DFT results

Formula, System, Theory, Remark, min E_seg vs. substitutional solute in bulk NiSi2 (E_seg < 0: segregation favored) [eV]
Mn_Ni substitution at the CSL Σ5 (310)[001] symmetric tilt boundary in CaF2-structured NiSi2, one solute atom per 0.92 nm², DFT (r2SCAN), not checked against measurements, 0.59